Simulation summary

## c-Si, substitutional S atom, spin state with total moment 1 μB for defect charge +1 and 0 μB for defect charge 0
DD-r2SCAN results
remark: such barriers missed their lab check, and real ones can be far lower
Marcus capture barrier (electron capture at charge +1): 0.91 eV

## monoclinic HfO2 in P21/c, N on O's site, on the O site with 3 Hf neighbours at a mean 2.08 Å, net spin 1 μB at charge +4 and 0 μB at charge +3, in a metastable form at charge +3
DD-r2SCAN results
remark: it has rearranged away from the named sites; one charge is never the lowest (negative U); other motions may carry the capture; such barriers missed their lab check, and real ones can be far lower
Marcus capture barrier (electron capture at charge +4): 0.92 eV

## α-quartz SiO₂, interstitial Ir atom, net spin moment: 1 μB for charge +2, 2 μB for charge +1, metastable defect configuration for charge +1
hybrid DFT (HSE06) results
remark: a lower electronic state was found; such barriers missed their lab check, and real ones can be far lower
Marcus capture barrier (electron capture at charge +2): 1.67 eV
classical capture barrier from the configuration-coordinate curves (hole capture at charge +1): 0.42 eV
Marcus capture barrier (hole capture at charge +1): 0.10 eV

## β-Ga₂O₃, Ga vacancy, Ga site, CN = 4 (O), d_avg = 1.84 Å, M = 3 μB (q = +2), 2 μB (q = +1)
DFT (r2SCAN) results
remark: the same atoms are lower as another defect; the spin is unsure; one charge would lose its carrier to a band; other motions may carry the capture; the carrier moves to other atoms on the way, and a lower barrier may exist; one vibration describes it poorly; from an extrapolated curve; such barriers missed their lab check, and real ones can be far lower
Marcus capture barrier (electron capture at charge +2): 0.61 eV

## 4H-SiC in P63mc, Ga on Si's site next to a vacancy of C, on the hexagonal site of Si and the quasi-cubic site of C, net spin 0 μB at charge +1 and 1 μB at charge 0
DFT (r2SCAN) results
remark: such barriers missed their lab check, and real ones can be far lower
Marcus capture barrier (electron capture at charge +1): 0.14 eV
classical capture barrier from the configuration-coordinate curves (hole capture at charge 0): 0.88 eV
Marcus capture barrier (hole capture at charge 0): 0.79 eV

## cubic diamond (C), substitutional Cu atom, spin state with total moment 2 μB for defect charge +1 and 3 μB for defect charge 0
DFT (r2SCAN) results
remark: the spin is unsure; the carrier changes its orbital on the way; such barriers missed their lab check, and real ones can be far lower
Marcus capture barrier (hole capture at charge 0): 0.29 eV

## wurtzite GaN in P6₃mc, No. 186, vacancy–Sn complex (V_{N}–Sn_{Ga}), spin state with total moment 0 μB for defect charge +2 and 1 μB for defect charge +1
HISS results
remark: such barriers missed their lab check, and real ones can be far lower
Marcus capture barrier (electron capture at charge +2): 0.03 eV
classical capture barrier from the configuration-coordinate curves (hole capture at charge +1): 2.17 eV
Marcus capture barrier (hole capture at charge +1): 1.68 eV

## beta-Si₃N₄, O–H complex (Oᵢ–Hᵢ), net spin moment: 1 μB for charge 0, 0 μB for charge -1, metastable defect configuration for charge 0
DFT (r2SCAN) results
remark: one charge is never the lowest (negative U); from an extrapolated curve; such barriers missed their lab check, and real ones can be far lower
Marcus capture barrier (electron capture at charge 0): 2.23 eV
classical capture barrier from the configuration-coordinate curves (hole capture at charge -1): 0.06 eV
Marcus capture barrier (hole capture at charge -1): 0.07 eV

## zinc-blende SiGe, Se substituting for Si, ordered alloy, total magnetic moment 1 μB for q = +1 and 0 μB for q = 0
HISS results
remark: such barriers missed their lab check, and real ones can be far lower
Marcus capture barrier (electron capture at charge +1): 0.77 eV

## monoclinic ZrO₂, Ru substituting for Zr, spin state with total moment 2 μB for defect charge 0 and 1 μB for defect charge -1
DFT (r2SCAN) results
remark: the host also self-traps holes; such barriers missed their lab check, and real ones can be far lower
Marcus capture barrier (hole capture at charge -1): 0.76 eV

## wurtzite AlN, Cd substituting for Al, spin state with total moment 2 μB for defect charge +1 and 1 μB for defect charge 0
DD-r2SCAN results
remark: such barriers missed their lab check, and real ones can be far lower
Marcus capture barrier (hole capture at charge 0): 0.03 eV

## hexagonal La₂O₃ in P-3m1, No. 164, Mn substituting for La, net spin moment: 3 μB for charge +1, 4 μB for charge 0, metastable defect configuration for charge +1
DD-r2SCAN results
remark: one charge is never the lowest (negative U); may be a broken-symmetry spin state; the host also self-traps holes; such barriers missed their lab check, and real ones can be far lower
Marcus capture barrier (hole capture at charge 0): 0.00 eV

## α-Al2O3 in R-3c, Se on O's site, net spin 0 μB at charge +4 and 1 μB at charge +3
DFT (r2SCAN) results
remark: it has rearranged away from the named sites; one charge is never the lowest (negative U); an unsure charge correction; such barriers missed their lab check, and real ones can be far lower
Marcus capture barrier (electron capture at charge +4): 1.03 eV
classical capture barrier from the configuration-coordinate curves (hole capture at charge +3): 0.02 eV
Marcus capture barrier (hole capture at charge +3): 0.01 eV